compound	space group	method	result
CaAu2Zn5	Immm	r²SCAN	magnitude of the Au quadrupole coupling constant 221 MHz; maximum gold nuclear quadrupole resonance (NQR) frequency 122 MHz
orthorhombic La5CoIrAu2	Cmc2_1	r²SCAN	magnitude of the Ir quadrupole coupling constant 176 MHz; maximum iridium nuclear quadrupole resonance (NQR) frequency 95.9 MHz
tetragonal Sr2AuSn	P4/mmm	r²SCAN	magnitude of the Au quadrupole coupling constant 35.5 MHz; maximum gold nuclear quadrupole resonance (NQR) frequency 17.7 MHz
monoclinic Cs2Hg2ThS5	P2/c	r2SCAN+rVV10	magnitude of the Hg quadrupole coupling constant 501 MHz; maximum mercury nuclear quadrupole resonance (NQR) frequency 252 MHz
CaIrSn	Pnma	r²SCAN	magnitude of the Ir quadrupole coupling constant 324 MHz; maximum iridium nuclear quadrupole resonance (NQR) frequency 163 MHz
hexagonal ZrNb3S6	P6_322	r²SCAN	magnitude of the S quadrupole coupling constant 3.30 MHz; maximum sulfur nuclear quadrupole resonance (NQR) frequency 1.72 MHz
tetragonal Sc4AuZn3	P4/mmm	r²SCAN	magnitude of the Au quadrupole coupling constant 13.0 MHz; maximum gold nuclear quadrupole resonance (NQR) frequency 6.52 MHz
RuIrO4	Cmmm	r²SCAN	magnitude of the Ir quadrupole coupling constant 276 MHz; maximum iridium nuclear quadrupole resonance (NQR) frequency 152 MHz
orthorhombic Hf3NiIr2ZnGa2	Amm2	r²SCAN	magnitude of the Ir quadrupole coupling constant 699 MHz; maximum iridium nuclear quadrupole resonance (NQR) frequency 350 MHz
tetragonal TcAuAl2	P4/mmm	r²SCAN	magnitude of the Au quadrupole coupling constant 450 MHz; maximum gold nuclear quadrupole resonance (NQR) frequency 225 MHz
monoclinic Ca4NiAu	C2/c	r²SCAN	magnitude of the Au quadrupole coupling constant 92.9 MHz; maximum gold nuclear quadrupole resonance (NQR) frequency 47.1 MHz
Cs2AuICl6	I4/mmm	r2SCAN+rVV10	magnitude of the Au quadrupole coupling constant 387 MHz; maximum gold nuclear quadrupole resonance (NQR) frequency 194 MHz
orthorhombic PdAu2Zn4	Cmmm	r²SCAN	magnitude of the Au quadrupole coupling constant 147 MHz; maximum gold nuclear quadrupole resonance (NQR) frequency 74.0 MHz
hexagonal Ca3IrIn3Ge2	P-62m	r²SCAN	magnitude of the Ir quadrupole coupling constant 129 MHz; maximum iridium nuclear quadrupole resonance (NQR) frequency 64.5 MHz
tetragonal Cr2Pd9Au	P4/mmm	r²SCAN	magnitude of the Au quadrupole coupling constant 30.4 MHz; maximum gold nuclear quadrupole resonance (NQR) frequency 15.2 MHz
Gd2YIrAu2In3	Amm2	r²SCAN	magnitude of the Au quadrupole coupling constant 368 MHz; maximum gold nuclear quadrupole resonance (NQR) frequency 185 MHz